DFT results

Calculations on the step in which adsorbed C2H2 and adsorbed O react to give adsorbed CHC and adsorbed OH on Rh(100) with rev-vdW-DF2 (remark: this method missed its lab check) yield an activation barrier from the separately adsorbed reactants of 1.27 eV.
Calculations on the reaction Ru(cymene)(tmm)* + O* → Ru(cyclo[C(C(CH3)2)CHCHC(CH3)CHCH])(tmm)* + OH* on Ru(0001) precovered with 7.5 O per nm² (1.59 nm² cell, cymene: p-cymene, tmm: trimethylenemethane) with RPBE//rev-vdW-DF2 yield an activation barrier from the separately adsorbed reactants of 0.78 eV.
With rev-vdW-DF2, we obtain for the reaction HCOOH* + I* → HCOO* + HI* on Mo(321) precovered with 5.4 I per nm² (1.11 nm² cell) (remark: this method missed its lab check on clean surfaces' barriers; the layer rearranges into a higher form than its reference, and a lower one may exist; the path's real top is probably higher; only an estimate, as no saddle converged) an activation barrier from the separately adsorbed reactants of 0.74 eV and a reverse activation barrier from the separately adsorbed products of 0.30 eV.
Calculations on c-[C(CH2CH3)(O)CHCHCHCH]* + O* → c-[C(CH2CH3)(O)CHCCHCH]* + OH* on Ir(100) with RPBE//rev-vdW-DF2 (remark: the barrier may be too low, as DFT didn't follow the whole path) yield an activation barrier from the separately adsorbed reactants of 1.22 eV.
Calculations on the reaction MoO(OH)Br2* + H* → MoOBr2* + H2O* on Si-terminated Mo5Si3(110) with r²SCAN+rVV10//rev-vdW-DF2 (remark: the same calculation in rev-vdW-DF2 missed its lab check; only an estimate, as no saddle converged) yield an activation barrier from the separately adsorbed reactants of 1.93 eV.
With rev-vdW-DF2, we obtain for the reaction Si3H8(a) + Cl(a) → SiH3SiH2SiH2(a) + HCl(a) on Si-terminated (112) tetragonal MoSi2 precovered to 8.1 Cl per nm² (1.24 nm² cell) (remark: this method missed its lab check on clean surfaces' barriers; the surface itself rearranges; the layer has a lower arrangement that the search missed; the barrier may be too high, as the path starts above the reactants' lowest state; the layer rearranges into a higher form than its reference, and a lower one may exist; may include a further rebuilding of the surface) an activation barrier from the separately adsorbed reactants of 2.01 eV.
Calculations on the reaction NH* + O* → OH* + N* on Al-terminated D023-ZrAl3(110) with RPBE//rev-vdW-DF2 yield an activation barrier from the separately adsorbed reactants of 1.35 eV.
With optB88-vdW//rev-vdW-DF2, we obtain for the step in which adsorbed Pt(CH3)2(CO)2 and adsorbed O react to give adsorbed Pt(CH3)2(CO) and adsorbed CO2 on Pt(111) (remark: the same calculation in rev-vdW-DF2 missed its lab check) an activation barrier from the separately adsorbed reactants of 1.07 eV.
With RPBE//rev-vdW-DF2, we obtain for the surface step H2O* + I* → HI* + OH* on the Si/Ti-terminated (0001) face of Ti5Si3 (remark: the program warned about an electronic state; only an estimate, as no saddle converged) an activation barrier from the separately adsorbed reactants of 1.55 eV.
With optB88-vdW//rev-vdW-DF2, we obtain for the reaction NiCp(NO)* + H* → Ni(NO)* + CpH* on Ni/Si-terminated NiSi(010) (axes b < a < c) (remark: the same calculation in rev-vdW-DF2 missed its lab check; the path may rise further; only an estimate, as no saddle converged) an activation barrier from the separately adsorbed reactants of 1.41 eV.
Calculations on the Langmuir–Hinshelwood step Co(tmeda)Cl2* + Si* → Co(tmeda)Cl* + SiCl* on Co(0001) (tmeda: tetramethylethylenediamine) with rev-vdW-DF2 (remark: this method missed its lab check; a bond is so stretched that an adsorbate may be little more than its pieces; close to its periodic image, so may depend on the cell's size; only an estimate, as no saddle converged; further bonds break past the saddle) yield an activation barrier from the separately adsorbed reactants of 0.47 eV.
Calculations on the reaction Mo((CH3)3CN)2(N(CH3)2)2* + H* → Mo((CH3)3CN)2(N(CH3)2)* + HN(CH3)2* on Si-terminated Mo3Si(110) with r²SCAN+rVV10//rev-vdW-DF2 (remark: the same calculation in rev-vdW-DF2 missed its lab check; a lower path, on which other bonds change too, may exist) yield an activation barrier from the separately adsorbed reactants of 1.41 eV.
Calculations on Al(C2H5)3Cl_ads + Cu_ads → Al(C2H5)2Cl_ads + Cu(C2H5)_ads on the θ-CuAl2(101) surface terminated by both Al and Cu with rev-vdW-DF2 (remark: this method missed its lab check; only an estimate, as no saddle converged) yield an activation barrier from the separately adsorbed reactants of 0.21 eV.
With optB88-vdW//rev-vdW-DF2, we obtain for the step ScCl3* + H* -> ScCl2* + HCl* over Sc/Si-terminated ScSi(010), axes c < a < b (remark: the same calculation in rev-vdW-DF2 missed its lab check; freeing the products takes more than this barrier; the path's real top is probably higher; only an estimate, as no saddle converged; a reactant or product has no intact minimum) an activation barrier from the separately adsorbed reactants of 3.21 eV.
With rev-vdW-DF2, we obtain for the elementary step Al(CH3)2* + NiCl2* → Al(CH3)2Cl* + NiCl* on Al-terminated Ni2Al3(10-11) (remark: this method missed its lab check; the saddle is only one stage's, and another may be higher; DFT didn't follow the whole path) an activation barrier from the separately adsorbed reactants of 0.11 eV.